compound; space group; case; theory; mean atomic volume [Å³/atom]
EuBi3; P4/mmm, No. 123; (001) in-plane biaxial strain of +1.5%; DFT (PBEsol); 30.0